Computed values

Within LDA, the (001) surface of NiCu (space group C2/m) (15.4 Å film) (remark: doubtful) is found to have a WF of 4.57 eV.